DFT results

With GGA-PBEsol, we obtain for ordered Rb₀.₅K₀.₅Cl (space group No. 225) a B0 of 21 GPa. In experiments on Rb0.5K0.5Cl (alloy, rock salt, Fm-3m), the bulk modulus is 16.9 GPa (300 K, adiabatic, from single-crystal constants, resonance).

Calculations on Hf₂ZrTe₃H₆ (space group No. 8) with PET-OMAD-S (machine-learned potential) yield a B0 of 83 GPa.